According to r²SCAN, tetragonal VAgGe (P4/nmm, tetragonal) has a ρ × λ parallel to the c axis of 22.79 10⁻¹⁶ Ω m².
According to GGA-PBEsol, tetragonal Ge2Sn (P4/nmm, tetragonal) has a ρ × λ parallel to the c axis of 7.251 10⁻¹⁶ Ω m².
At the r²SCAN level, tetragonal Sn2InAu2Sb (P-4m2, tetragonal) shows a ρ × λ parallel to the c axis of 12.53 10⁻¹⁶ Ω m².
At the r²SCAN level, tetragonal Al2InCu3 (P4/mmm, tetragonal) shows a ρ × λ parallel to the c axis of 11.61 10⁻¹⁶ Ω m².
At the r²SCAN level, trigonal RuZr2N3 (P-3m1, trigonal) shows a ρ × λ parallel to the c axis of 10.57 10⁻¹⁶ Ω m².
According to r²SCAN, tetragonal NiCuYGe2 (I-4m2, tetragonal) has a ρ × λ parallel to the c axis of 8.636 10⁻¹⁶ Ω m².
According to GGA-PBEsol, tetragonal Ni3PtGe2 (P4mm, tetragonal) has a ρ × λ parallel to the c axis of 36.32 10⁻¹⁶ Ω m².
According to GGA-PBEsol, tetragonal AlAuLaSi2 (I4mm, tetragonal) has a ρ × λ parallel to the c axis of 35.80 10⁻¹⁶ Ω m².
According to r²SCAN, hexagonal ordered Ba0.5Sr0.5Zn2 (P6/mmm, hexagonal) (on the lattice of BaSrAu4) has a ρ × λ parallel to the c axis of 20.90 10⁻¹⁶ Ω m².
At the GGA-PBEsol level, trigonal SnCo2Ge2 (P-3m1, trigonal) (on the lattice of Co2GaGe2) shows a ρ × λ parallel to the c axis of 18.24 10⁻¹⁶ Ω m².
At the r²SCAN level, tetragonal VNbSi (P4/nmm, tetragonal) shows a ρ × λ parallel to the c axis of 12.70 10⁻¹⁶ Ω m².
According to r²SCAN, tetragonal Zn2SrGeP (I4mm, tetragonal) has a ρ × λ parallel to the c axis of 245.0 10⁻¹⁶ Ω m².
At the GGA-PBEsol level, tetragonal CuIrAg4 (I422, tetragonal) (on the lattice of Mg4IrCu) shows a ρ × λ parallel to the c axis of 19.20 10⁻¹⁶ Ω m².
At the r²SCAN level, tetragonal Ga2PtSrSi (I4mm, tetragonal) (on the lattice of SrPtAl2Si) shows a ρ × λ parallel to the c axis of 15.00 10⁻¹⁶ Ω m².
According to r²SCAN, tetragonal AuTa2 (I4/mcm, tetragonal) has a ρ × λ parallel to the c axis of 11.67 10⁻¹⁶ Ω m².
At the r²SCAN level, tetragonal ZnPtMg2 (P4/mmm, tetragonal) shows a ρ × λ parallel to the c axis of 9.775 10⁻¹⁶ Ω m².
At the r²SCAN level, tetragonal Cu2Ru3Mo (P4/mmm, tetragonal) (on the lattice of MoPt3Cu2) shows a ρ × λ parallel to the c axis of 10.60 10⁻¹⁶ Ω m².
At the GGA-PBEsol level, tetragonal Au2LaGe2 (I4/mmm, tetragonal) shows a ρ × λ parallel to the c axis of 14.39 10⁻¹⁶ Ω m².
According to r²SCAN, tetragonal RuHfZr4 (P4/mmm, tetragonal) has a ρ × λ parallel to the c axis of 32.57 10⁻¹⁶ Ω m².
At the r²SCAN level, tetragonal NiRh2LaB (P4/mmm, tetragonal) shows a ρ × λ parallel to the c axis of 60.11 10⁻¹⁶ Ω m².
At the r²SCAN level, tetragonal Ag2CaGeSi (I4mm, tetragonal) shows a ρ × λ parallel to the c axis of 11.95 10⁻¹⁶ Ω m².
According to r²SCAN, tetragonal AgZr5 (P4/mmm, tetragonal) has a ρ × λ parallel to the c axis of 26.02 10⁻¹⁶ Ω m².
According to r²SCAN, tetragonal GaCuSc2 (P4/mmm, tetragonal) has a ρ × λ parallel to the c axis of 11.39 10⁻¹⁶ Ω m².
At the r²SCAN level, GaAg3 (P-6m2) (on the lattice of AuAg3) shows a ρ × λ parallel to the c axis of 11.88 10⁻¹⁶ Ω m².
According to GGA-PBEsol, tetragonal ZnAg3V2 (P4/mmm, tetragonal) (remark: not the ground state; doubtful) has a ρ × λ parallel to the c axis of 12.59 10⁻¹⁶ Ω m².
At the r²SCAN level, tetragonal Co2CaGe2 (I4/mmm, tetragonal) shows a ρ × λ parallel to the c axis of 14.06 10⁻¹⁶ Ω m².
According to GGA-PBEsol, MoCuZn (P4mm) (on the lattice of MoIrZn) has a ρ × λ parallel to the c axis of 15.23 10⁻¹⁶ Ω m².
According to r²SCAN, hexagonal Ru3ScB2 (P6/mmm, hexagonal) has a ρ × λ parallel to the c axis of 8.186 10⁻¹⁶ Ω m².
At the r²SCAN level, tetragonal IrTi5 (P4/mmm, tetragonal) shows a ρ × λ parallel to the c axis of 26.27 10⁻¹⁶ Ω m².
At the r²SCAN level, tetragonal NbYGe (P4/nmm, tetragonal) shows a ρ × λ parallel to the c axis of 11.65 10⁻¹⁶ Ω m².
According to r²SCAN, rhombohedral NiPdBaSi (R3m, rhombohedral) (on the lattice of BaPdNiGa) has a ρ × λ parallel to the c axis of 156.0 10⁻¹⁶ Ω m².
At the GGA-PBEsol level, rhombohedral Cu2AlBa (R3m, rhombohedral) shows a ρ × λ parallel to the c axis of 23.23 10⁻¹⁶ Ω m².